| compound | symmetry | case | theory | ¹⁷O Fermi contact term [MHz] | ¹⁷O anisotropic hfi parameter (A∥ − a)/2 [MHz] | ¹⁷O quadrupolar coupling constant C_Q [MHz] | Voronoi spin population of the atom [electrons] |
|---|---|---|---|---|---|---|---|
| alpha-quartz SiO₂ | P3₂21 | As_Si-V_O, charge 0, spin 1/2, about C1 symmetry, nucleus: O with 1 Si at 1.60 Å and 1 As at 1.78 Å, 4.56 Å from the atom with the most spin | DD-PBE0 on HSE06 geometries | -98.2 | -12.0 | -6.85 | 0.074 |